Computed values

r2SCAN on r2SCAN+rVV10 geometries gives a surface Ti atom (bonded to 5 N, and to F of the adsorbate; level with the adsorbate-free surface's top heavy atom; one of 4 alike) beside the adsorbed product of the step WF6 → WF5* + F* on bare, unpassivated (100) TiN (coverage = 0.86/nm2) (remark: the program warned about the relaxation's electronic state; the product may have lower forms) a ground-state partial charge on Ti from Bader analysis of 1.89 e, a net Bader charge of the core-ionized titanium atom, core-hole charge included of 1.51 e, a spin magnetic moment localised on the titanium site in the ground state (GS) of -0.05 μ_B and a site-resolved Ti spin moment after core-hole creation of -0.20 μ_B.
r2SCAN on r2SCAN+rVV10 geometries predicts that a surface Ti atom (bonded to 6 O; 1.5 Å below the adsorbate-free surface's top heavy atom) beside intact adsorbed Hf(NMe2)4 on hydroxylated anatase TiO2(001) surface (4.7 terminal OH/nm²) (coverage = 0.78/nm2) (remark: the real surface's full reconstruction is left out; at best metastable, as a reacted form is lower; less sure, as electrons probably drifted into a level that the hole pulls down) has a net Bader charge of the core-ionized titanium atom, core-hole charge included of 2.09 e.
r2SCAN on r2SCAN+rVV10 geometries gives a surface Ti atom (bonded to 8 Si, and to I of the adsorbate; level with the adsorbate-free surface's top heavy atom; one of 4 alike) beside reacted SiI4 (split into Si (on Si and Ti) and 4 × I (on Ti)) on clean C54 TiSi2(001) surface (coverage = 0.64/nm2) (remark: the thin slab distorts; the surface is metastable, as it has a lower form; other products may be lower) a ground-state partial charge on Ti from Bader analysis of 1.31 e, a net Bader charge of the core-ionized titanium atom, core-hole charge included of 0.91 e and a full span of initial-state Ti 2p3/2 XPS shifts within the set of like atoms (highest − lowest) of 0.11 eV.